Simulation summary

SiH3N(C(CH3)(NCH(CH3)2))(CH(CH3)2) bound to the (0001) facet of Co was studied in detailed balance with unit sticking on r2SCAN+rVV10//rev-vdW-DF2 (remark: the same calculation in rev-vdW-DF2 missed its lab check on binding energies; some starts fell apart, so it may be short-lived), where its log10 of the desorption rate constant in s⁻¹ at 200 °C equals 10.5, its log10 of the desorption rate constant in s⁻¹ at 300 °C equals 11.7 and its log10 of the desorption rate constant in s⁻¹ at 400 °C equals 12.5.

MoO2(NH)Br2* rearrangement to MoO2(HBr)NBr* over Mo/N-terminated β-Mo2N(001) was studied in rev-vdW-DF2 (remark: this method puts whole depositions too far uphill), where its ΔE_rxn (species adsorbed separately) equals 1.40 eV.

the gas-phase reaction BEt3 → BEt2 + Et was studied in ωB97M-V//PBE0-D3(BJ) (remark: not checked against measurements), where its enthalpy of bond dissociation at 298 K equals 423.4 kJ/mol, its Gibbs free energy of reaction at 298 K and 1 bar equals 361 kJ/mol, its Gibbs free energy of reaction at 500 K and 1 bar equals 318 kJ/mol and its Gibbs free energy of reaction at 700 K and 1 bar equals 275 kJ/mol.

The Mo(Si) defect in 4H-carborundum (P6_3mc) (4H polytype, quasi-cubic Si site, charge q = 0, spin moment 2 μB, isotropic average) was studied in r2SCAN + T-matrix and Boltzmann transport (remark: this method missed its lab check; leaves out scattering by the defect's spin or reorientation; rough, as it's largely extrapolated to long waves), where its kL (300 K, defect conc. 1e21 cm⁻³) equals 62.6 W/m-K.